RhSb in No. 194; r2SCAN meta-GGA; Rh–Sb nearest-neighbor distance: 2.69 Å
YAg3Zn in P21/m; r2SCAN meta-GGA; Ag–Zn nearest-neighbor distance: 2.55 Å; Y–Zn nearest-neighbor distance: 3.12 Å